DFT results

Formula; Space group; Case; Method; Remark; Result; experiment
Fe3Al (triiron aluminide); Fm-3m, no. 225; +1.5% [110] uniaxial strain, lateral dimensions fixed; PBEsol; -; net spin moment 1.47 μB/atom; unstrained Fe3Al (Fm-3m): saturation moment per atom = 1.3 μB
MnSTe; P-6m2, no. 187; -; r2SCAN+rVV10; not the ground state; "density ρ 5.343 g/cm³; avg. NN distance rNN 2.568 angstrom; unit-cell parameter a 3.566 angstrom; c-axis lattice parameter 12.11 angstrom; mean distance d_avg of the 6 nearest atoms from the Mn site 2.568 angstrom"; -
ordered PbMgS0.5Se1.5; P4mm, no. 99; -1.5% isotropic strain within the (110) plane; HSE06; -; "unit-cell parameter a 4.126 angstrom; c-axis lattice parameter 11.32 angstrom; density ρ 6.306 g/cm³; avg. NN distance rNN 2.656 angstrom; shortest bond length from Se to its first coordination sphere 2.598 angstrom; distance from selenium to the furthest atom in its first coordination sphere 3.253 angstrom"; -
Co4SiGe; Pmc21; on the lattice of Ru4SiGe; HSE06; -; "average DOS within approximately ±0.4 eV of the Fermi level 0.224 states/eV per atom; spin polarization near the Fermi level 11.07 %; maximum local spin moment 1.966 μ_B"; -
NbAgCu4; F-43m, no. 216; -; PBEsol+SOC; -; average DOS within approximately ±0.2 eV of the Fermi level 0.488 states/eV per atom; -
Mg2Cu2Si3; C2/m, no. 12; -; PBEsol; -; average DOS within approximately ±0.2 eV of the Fermi level 0.282 states/eV per atom; -
PdAu; R-3m, no. 166; -1.5% isotropic strain within the (11-20) plane; PET-OMAD-S (machine-learned potential); -; volume 15.5 Å3/atom; -
Co3Ni7; C2/m, no. 12; -; EAM (force field); -; bulk modulus 180 GPa; -